We ran PBEsol on HSE06 geometries on the (La_Hf + Ta_Hf) complex in monoclinic HfO2 (charge +1, spin 1/2, about C1 symmetry, nucleus: O with 2 Hf at 2.04 to 2.09 Å, 1 O at 2.09 Å and 1 La at 2.35 Å, with the most spin) and found that its ¹⁷O A_iso is -36.9 MHz, its anisotropic ¹⁷O hyperfine coupling constant b (A∥ = a + 2b) is -66.0 MHz, its ¹⁷O quadrupole coupling constant is -6.14 MHz and its Voronoi spin population of the atom is 0.410 electrons.